Calculated properties

r²SCAN gives Ti₃Ru₂Pt (P4/mmm) a ΔEf of -0.83 eV/atom. HSE06 gives a (110)-oriented Mg₃IrAu₂ surface (P4/mmm) (slab thickness = 8.8 Å) (remark: doubtful) an electronic DOS in a window of about ±0.2 eV centered on the Fermi energy of 0.322 states/eV per atom. r²SCAN gives the In_Ge defect (site 2 of 2) in Sn₂Ge₄Te₇ (R3̄m) (1/16 substitution) (remark: doubtful: it includes the strain energy of another functional's geometry) a substitutional energy of -0.79 eV. PBEsol gives the V_Sr[0] defect in strontium orthostannate (Pbam) (28-site supercell, all Δμ = 0 relative to the elemental phases) a defect formation enthalpy ΔHf of 8.55 eV. HISS gives a (010)-oriented Na₅InO₄ surface (Pmmn) (slab thickness = 7.6 Å) an E_vac − E_CBM of 1.61 eV. PET-OMat-S+D3(BJ) (machine-learned potential) gives Sn substituting for Se (site 2 of 3) in ZrSe3 (P21/m) (1 in 24) a substitutional energy of 0.41 eV. HSE06 gives Mg₂Zn₂S₃Te (P3m1) a theoretical largest energy gap near the Fermi level of 1.135 eV and a theoretical HOMO-LUMO gap of 1.135 eV. r²SCAN predicts that the Zr_Hf defect (8-fold site) in Hf₅Ir₃ (P6₃/mcm) (1/20 substitution) has a substitutional energy of 0.10 eV.